Calculated properties

We ran transition-state theory on optB88-vdW//r²SCAN+rVV10 (no better than guessing on published processes) on the initial uptake of (cyclopentadienyl)tris(dimethylamido)hafnium with no inhibitor on bare cubic TaN(100), distorted versus amorphous SiO2 with 4.1 OH per nm² (precursor at 10 Pa) (remark: r2SCAN+rVV10 missed its lab check on sticking probabilities; first steps on ideal surfaces, not a film's selectivity; one patch of a glass that a learned potential made; the slab has a lower form; this approach missed its lab check on selectivity; uptake on TaN(100) may be too high) and found that its decades of uptake selectivity, TaN(100) over SiO2, at 150 °C is 0.0, its decades of uptake selectivity, TaN(100) over SiO2, at 250 °C is 0.0 and its decades of uptake selectivity, TaN(100) over SiO2, at 350 °C is 0.0.